DFT results

FeMo2Ta3(110) surface (P4/mmm, No. 123), 4.5 Å thin film
functional: PBEsol
mean nearest-neighbour distance: 2.510 Å
film thickness t from the outermost nuclear positions: 2.091 Å
min. internuclear distance: 2.397 Å